Simulation summary

crystal, space group, system, theory, remark, result
tetragonal YScTi, I4mm, -, optB88-vdW, -, density of states within about 0.2 eV of the Fermi energy 1.670 states/eV per atom; average Fermi velocity 2.250 10⁵ m/s
CaGa3Al4, P4/mmm, -, GGA-PBEsol, -, density of states within about 0.2 eV of the Fermi energy 0.309 states/eV per atom; GH 25.53 GPa; polycrystalline Young's modulus (Hill) 67.55 GPa; elastic tensor component C11 88.31 GPa; elastic tensor component C12 36.10 GPa; elastic tensor component C13 59.12 GPa
cubic NiV, Pm-3m, keeping the MoV lattice, r²SCAN, -, density of states within about 0.2 eV of the Fermi energy 1.085 states/eV per atom; average Fermi velocity 2.469 10⁵ m/s; spin polarization near EF 23.27 %; maximum spin magnetic moment on a single atom 1.867 μB
AgYZn4, P6/mmm, -, HISS, -, density of states within about 0.2 eV of the Fermi energy 0.304 states/eV per atom
cubic TiTaWAl, F-43m, -, r²SCAN, "doubtful: the average over energy may be far from the value at the Fermi level itself, and can even change the other way", density of states within about 0.2 eV of the Fermi energy 0.367 states/eV per atom
VWSe3Te, P3m1, on the lattice of NbWSe3Te, PBEsol+SOC, -, density of states within about 0.2 eV of the Fermi energy 0.239 states/eV per atom; maximum spin magnetic moment on a single atom 0.819 μB; maximum on-site orbital magnetic moment (absolute value) 0.006 μB
rhombohedral Ta2MoWC3, R3m, -, OFR2, -, density of states within about 0.2 eV of the Fermi energy 0.476 states/eV per atom
tetragonal Ta5Fe, P4/mmm, -, DFT-LDA, -, density of states within about 0.2 eV of the Fermi energy 0.858 states/eV per atom; spin polarization near EF 3.83 %; maximum spin magnetic moment on a single atom 0.595 μB